Calculated properties

G₀W₀@r2SCAN run on CsSr2Nb3O10 (space group P4/mmm) finished: lowest direct QP gap from one-shot GW starting from r2SCAN = 3.87 eV, smallest vertical gap minus band gap by single-shot GW on r2SCAN orbitals = 0.51 eV
r2SCAN meta-GGA run on Ba3SrO4(110) (space group Pm-3m) finished: E_surf = 0.62 J/m²
r2SCAN+U run on strontium metavanadate (space group Pnma) finished: B0 = 84 GPa
r2SCAN meta-GGA run on λ-WFe2 finished: strain at ultimate tensile strength (UTS) = 32 %, ideal tensile strength along the c axis = 39.7 GPa